Computed values

1. Ba4H6O (P63mc, #186), wavelength: 589: HSE06 with independent particles, at 589 nm refractive index at 589 nm, if that lies below the direct gap, on HSE06's bands 1.92, birefringence at 589 nm, if that lies below the direct gap, on HSE06's bands 0.015